First-principles data

Calculations on Ge substituting for Si (site 3 of 5) in PbSi5C6 in Cm (1 in 10) with RPBE (remark: doubtful: it includes the strain energy of another functional's geometry) yield a ΔE_sub of 1.15 eV.

Calculations on W substituting for Mo in KMo3S3 in P63/m (1 in 12) with PET-OMat-S (machine-learned potential) yield a ΔE_sub of 0.48 eV.